Simulation summary

Within DFT-r2SCAN, CdAu$_2$Pd$_3$ in P4/nmm, No. 129 is found to have a plasma energy ħω_p (r2SCAN) of 4.66 eV, an electrical resistivity of a square nanowire 8 nm wide at 300 K (r2SCAN) of 27.4 uOhm cm, a phonon-limited resistivity at 77 K from the Ziman formula (r2SCAN) of 1.00 uOhm cm, an electron mean free time in the Drude model at 300 K of 44.4 fs, a r2SCAN relative temperature coefficient of the electron-phonon resistivity, d(ln ρ)/dT, at 300 K of 0.348 % per K and a resistivity anisotropy ρ$_{max}$/ρ$_{min}$ (r2SCAN) of 1.05.
Within DFT-r2SCAN, Hf$_2$YCaN$_4$ in P2/m, No. 10 is found to have a net magnetic moment μ of 0.00 μ_B/atom.
Al$_2$GaAgSb$_2$Te$_2$ in P$\bar{4}$m2, No. 115 was studied in DD-r²SCANH with spin-orbit coupling, where its calculated band gap E$_g$ equals 1.14 eV.
Within HSE06, on the structure from r²SCAN, Sc6IrO12 in R-3 is found to have an ε$_{inf}$ of 5.24.